Calculated properties

When NiPtB2 (I-4m2) (P = 4.5 GPa) is calculated with vdW-DF-cx, the atomic volume is 12.2 Å³ per atom.
When BaCaAg2As2 (P-3m1) (biaxial ε_∥ = -1%, (11-20) plane) is calculated with PET-MAD-S 1.6 (machine-learned potential), the softest optical mode frequency at q = 0 (negative if unstable) is 57.46 1/cm.
We ran revPBE0+SOC on Mg3CdSe4 (R-3m) and found that its theoretical min. direct gap is 2.994 eV.
We ran HSE06 on Cu2CdSnSe3S (Cm) and found that its atomic volume is 24.0 Å³ per atom.
We ran TM on RhPd5 (P4/mmm) (biaxial ε_∥ = -3%, (100) plane) and found that its atomic volume is 14.2 Å³ per atom.
When WVS3Se (P3m1) (+1% biaxial strain in the (0001) plane) is calculated with PBEsol+DMFT, the largest paramagnetic-state d-shell local moment at long times is 0.533 μ_B, the highest instantaneous on-site magnetic moment of the d electrons is 1.828 μ_B and the quasiparticle mass renormalisation is 1.518.
We ran r2SCAN on MgCdO2 (I-42d) and found that its m_h* (harmonic average over directions) is 1.022 mₑ and its E − E(R-3m) is 52.56 meV atom⁻¹.
When MgPb2SnS4 (P2/m) (under uniaxial strain of +1.2% in the [100] direction) is calculated with SCAN+rVV10, the strain energy is 0.620 meV atom⁻¹ and the σ_uniaxial (tensile > 0) is 0.696 GPa.
When V2AgPd5 (I4/mmm) is calculated with SevenNet-l3i5 (machine-learned potential) (remark: not the ground state), the bulk elastic modulus is 162 GPa.
We ran HSE06 on TiNbPd2 (P4/mmm) and found that its atomic volume is 15.6 Å³ per atom.
We ran r2SCAN on In3B2As4Sb (R3m) and found that its ρ_calc is 5.550 g/cm3, its mean nearest-neighbour (NN) spacing is 2.360 Å, its unit-cell edge length a is 4.015 Å, its c is 50.63 Å and its ⟨d_NN⟩ (In site, 4-fold coordination) is 2.625 Å.
When Re3S3SeTe2 (Cm) is calculated with TASK, the largest atomic spin magnetic moment is 0.710 μ_B.